Computed values

- Tl₂InBiBr₆ [No. 146], neutral O interstitial (Oᵢ), 30-atom supercell, elemental reference states: HSE06 (remark: doubtful: it includes the strain energy of another functional's geometry) ΔEf -1.31 eV
- Ta₂WMo₂Si₃ [No. 15], neutral W-on-Ta antisite defect (WTa), 32-atom supercell, elemental reference states: r2SCAN ΔEf 0.79 eV
- Sr₄Bi₂Sb [No. 122], neutral missing Bi atom (VBi), 28-atom supercell, elemental reference states: PBEsol ΔEf 0.67 eV
- KBiSSe [No. 160], neutral missing Se atom (VSe), 28-atom supercell, elemental reference states: r2SCAN ΔEf 2.35 eV